Q: What does PBEsol give for tetragonal BaMg4Ge2Si (P4/mmm)?
A: The energy of formation is -0.39 eV per atom.